Simulation summary

Calculations on Si2CGe (space group Cm) with revTPSS (remark: doubtful: it includes the strain energy of another functional's geometry) yield a formation energy per atom of 0.14 eV per atom.